Calculated properties

We ran DFT-HSE06 on a P substitutional on O in magnesium oxide (MgO) in Fm-3m (lowest-energy configuration for each charge state) (remark: not checked against measurements) and found that its relaxation volume (charge +1, Fermi level at the valence band top) is 18.8 Å³ and its relaxation volume (charge +1, Fermi level at the conduction band bottom) is 29.1 Å³.
We ran DFT-r2SCAN on substitutional Au in tungsten (W) in Im-3m and found that its relaxation volume (216-site supercell) is 1.5 Å³, its distance from the defect atom to the nearest W atom is 2.80 Å and its Bader charge of the Au defect atom is -1.07 e.
When a Ge substitutional on Al paired with a N vacancy in wurtzite aluminum nitride (lowest-energy configuration for each charge state) is calculated with DFT-r2SCAN (remark: not checked against measurements), the relaxation volume (charge +2, Fermi level at the valence band top) is 2.4 Å³, the relaxation volume (charge +2, Fermi level at the conduction band bottom) is 15.9 Å³, the slope of the formation energy with tensile biaxial strain in the (001) plane (charge +2, Fermi level at the valence band top) is 165 meV/%, the slope of the formation energy with tensile strain under uniaxial stress along [100] (charge +2, Fermi level at the valence band top, minimum over orientations) is 44 meV/% and the slope of the formation energy with tensile strain under uniaxial stress along [100] (charge +2, Fermi level at the valence band top, maximum over orientations) is 66 meV/%.
When P on Si's site next to interstitial H in 4H-SiC in P63mc (in its lowest form at each charge) is calculated with DFT-r2SCAN (remark: the pair may not be bound; not checked against measurements), the relaxation volume (charge +2, Fermi level at the valence band top) is 0.1 Å³, the relaxation volume (charge +2, Fermi level at the conduction band bottom) is 0.8 Å³, the slope of the formation energy with tensile biaxial strain in the (001) plane (charge +2, Fermi level at the valence band top) is -60 meV/%, the slope of the formation energy with tensile strain under uniaxial stress along [100] (charge +2, Fermi level at the valence band top, minimum over orientations) is -51 meV/% and the slope of the formation energy with tensile strain under uniaxial stress along [100] (charge +2, Fermi level at the valence band top, maximum over orientations) is -4 meV/%.
When a Mg substitutional on Al paired with an interstitial H atom in theta-alumina (lowest-energy configuration for each charge state) is calculated with DFT-HSE06 (remark: not checked against measurements), the relaxation volume (charge 0) is 6.8 Å³, the slope of the formation energy with tensile biaxial strain in the (001) plane (charge 0) is -166 meV/% and the slope of the formation energy with tensile strain under uniaxial stress along [100] (charge 0) is -63 meV/%.
When an interstitial Cu atom in monoclinic hafnium oxide in P2_1/c (lowest-energy configuration for each charge state) is calculated with DD-r²SCAN (remark: not checked against measurements), the relaxation volume (charge +2, Fermi level at the valence band top) is 6.3 Å³ and the relaxation volume (charge +2, Fermi level at the conduction band bottom) is 8.8 Å³.
We ran DFT-r2SCAN on Al on C's site next to O on C's site in C in Fd-3m (in its lowest form at each charge) and found that its relaxation volume (charge 0) is 11.9 Å³, its slope of the formation energy with tensile biaxial strain in the (001) plane (charge 0, minimum over orientations) is -656 meV/%, its slope of the formation energy with tensile biaxial strain in the (001) plane (charge 0, maximum over orientations) is -479 meV/%, its slope of the formation energy with tensile strain under uniaxial stress along [110] (charge 0, minimum over orientations) is -421 meV/% and its slope of the formation energy with tensile strain under uniaxial stress along [110] (charge 0, maximum over orientations) is -226 meV/%.
We ran DD-r²SCAN on a P substitutional on N paired with a N vacancy in alpha-gallium nitride (lowest-energy configuration for each charge state) (remark: not checked against measurements) and found that its relaxation volume (charge +1, Fermi level at the valence band top) is 13.1 Å³, its relaxation volume (charge +1, Fermi level at the conduction band bottom) is 19.1 Å³, its slope of the formation energy with tensile biaxial strain in the (001) plane (charge +1, Fermi level at the valence band top) is -236 meV/%, its slope of the formation energy with tensile strain under uniaxial stress along [100] (charge +1, Fermi level at the valence band top, minimum over orientations) is -110 meV/% and its slope of the formation energy with tensile strain under uniaxial stress along [100] (charge +1, Fermi level at the valence band top, maximum over orientations) is -44 meV/%.
When substitutional B paired with substitutional Ga in diamond cubic silicon (lowest-energy configuration for each charge state) is calculated with HSEsol (remark: the pair may not be bound), the relaxation volume (charge -2, Fermi level at the valence band top) is -14.6 Å³, the relaxation volume (charge -2, Fermi level at the conduction band bottom) is -9.2 Å³, the slope of the formation energy with tensile biaxial strain in the (001) plane (charge -2, Fermi level at the valence band top) is 113 meV/%, the slope of the formation energy with tensile strain under uniaxial stress along [110] (charge -2, Fermi level at the valence band top, minimum over orientations) is 50 meV/% and the slope of the formation energy with tensile strain under uniaxial stress along [110] (charge -2, Fermi level at the valence band top, maximum over orientations) is 55 meV/%.
When a native Al interstitial in scandium trialuminide (Al3Sc) in Pm-3m is calculated with DFT-r2SCAN, the relaxation volume (216-site supercell) is 26.7 Å³ and the distance from the defect atom to the nearest Al atom is 2.53 Å.
We ran DD-r²SCAN on Ta on Si's site in β-Si3N4 in P63/m (in its lowest form at each charge) (remark: not checked against measurements) and found that its relaxation volume (charge 0) is 10.5 Å³.
We ran DD-r²SCAN on Al on Y's site next to interstitial H in cubic Y2O3 in Ia-3 (in its lowest form at each charge) (remark: not checked against measurements) and found that its relaxation volume (charge +1, Fermi level at the valence band top) is -8.0 Å³, its relaxation volume (charge +1, Fermi level at the conduction band bottom) is -3.3 Å³, its slope of the formation energy with tensile biaxial strain in the (001) plane (charge +1, Fermi level at the valence band top, minimum over orientations) is 53 meV/%, its slope of the formation energy with tensile biaxial strain in the (001) plane (charge +1, Fermi level at the valence band top, maximum over orientations) is 104 meV/%, its slope of the formation energy with tensile strain under uniaxial stress along [110] (charge +1, Fermi level at the valence band top, minimum over orientations) is -25 meV/% and its slope of the formation energy with tensile strain under uniaxial stress along [110] (charge +1, Fermi level at the valence band top, maximum over orientations) is 75 meV/%.
We ran DFT-r2SCAN on a N substitutional on O paired with a W substitutional on In in IGZO (InGaZnO4) in P2/m (ordered cations, ground-state configuration in each charge state) (remark: not checked against measurements) and found that its relaxation volume (charge +2, Fermi level at the valence band top) is 4.4 Å³, its relaxation volume (charge +2, Fermi level at the conduction band bottom) is 10.7 Å³, its slope of the formation energy with tensile biaxial strain in the (001) plane (charge +2, Fermi level at the valence band top) is 217 meV/% and its slope of the formation energy with tensile strain under uniaxial stress along [100] (charge +2, Fermi level at the valence band top) is 38 meV/%.
When an interstitial Cl atom in diamond-cubic germanium in Fd-3m (at the lowest point of the migration energy curve) is calculated with DFT-PBEsol (remark: a rival form or path lies close; the same calculation in r2SCAN missed its lab check), the relaxation volume (charge +1, Fermi level at the valence band top) is 26.7 Å³ and the relaxation volume (charge +1, Fermi level at the conduction band bottom) is 33.8 Å³.
We ran DFT-r2SCAN on a Co substitutional on Zr in monoclinic zirconia in P2_1/c (lowest-energy configuration for each charge state) (remark: not checked against measurements) and found that its relaxation volume (charge -2, Fermi level at the valence band top) is 2.3 Å³ and its relaxation volume (charge -2, Fermi level at the conduction band bottom) is 2.0 Å³.
When a Zr substitutional on Ga paired with a Ga vacancy in β-gallium oxide (at the lowest point of the migration energy curve) is calculated with DFT-r2SCAN (remark: depends on the cell's size; a rival form or path lies close; not checked against measurements), the relaxation volume (charge -2, Fermi level at the valence band top) is 9.6 Å³ and the relaxation volume (charge -2, Fermi level at the conduction band bottom) is -4.9 Å³.
We ran DFT-r2SCAN on a native W interstitial in pentatungsten trisilicide (W5Si3) in I4/mcm (most stable open-site configuration found, dumbbells excluded) and found that its relaxation volume (128-site supercell) is 25.3 Å³ and its Bader charge of the interstitial W atom is -0.47 e.
We ran DFT-r2SCAN on an interstitial B atom in ruthenium (Ru) in P6_3/mmc (most stable position, B coordination: 6 Ru) (remark: rough, from a coarse k-mesh) and found that its relaxation volume is 8.7 Å³.
We ran DD-r²SCAN on a vacancy of O next to a vacancy of O in HfZrO4 in Pc (an ordered alloy, in its lowest form at each charge) (remark: not checked against measurements) and found that its relaxation volume (charge -2, Fermi level at the valence band top) is 0.3 Å³, its relaxation volume (charge -2, Fermi level at the conduction band bottom) is -4.0 Å³, its slope of the formation energy with tensile biaxial strain in the (001) plane (charge -2, Fermi level at the valence band top) is 44 meV/% and its slope of the formation energy with tensile strain under uniaxial stress along [100] (charge -2, Fermi level at the valence band top) is 95 meV/%.
We ran DFT-HSE06 on interstitial F in bixbyite In2O3 in Ia-3 (in its lowest form at each charge) (remark: not checked against measurements) and found that its relaxation volume (charge 0) is 8.3 Å³.
We ran DFT-r2SCAN on a Cl substitutional on As in ZB gallium arsenide (lowest-energy configuration for each charge state) and found that its relaxation volume (charge +2, Fermi level at the valence band top) is 12.7 Å³, its relaxation volume (charge +2, Fermi level at the conduction band bottom) is 48.1 Å³, its slope of the formation energy with tensile biaxial strain in the (001) plane (charge +2, Fermi level at the valence band top) is -66 meV/% and its slope of the formation energy with tensile strain under uniaxial stress along [110] (charge +2, Fermi level at the valence band top) is -32 meV/%.
We ran DD-r²SCAN on an O substitutional on N paired with an interstitial H atom in c-boron nitride (lowest-energy configuration for each charge state) (remark: not checked against measurements) and found that its relaxation volume (charge 0) is 4.6 Å³, its slope of the formation energy with tensile biaxial strain in the (001) plane (charge 0) is -184 meV/%, its slope of the formation energy with tensile strain under uniaxial stress along [110] (charge 0, minimum over orientations) is -128 meV/% and its slope of the formation energy with tensile strain under uniaxial stress along [110] (charge 0, maximum over orientations) is -57 meV/%.